First-principles data

Q: What does DFT-LDA give for a 2D sheet of orthorhombic ScInS₃ [Cmc2₁] (2 layers)?
A: The calculated smallest direct gap is 1.811 eV.